At the DFT-HSE06 level, near-interfacial V_O defect containing 2 added H atoms, a-HfO₂ on a-SiO₂ (2.7 Å into the amorphous HfO2 from interface 1) (remark: one site in one model; this method missed its lab check) shows an isotropic Hf-177 hyperfine coupling constant of the atom with the largest spin density, charge state +1 of 5.8 MHz.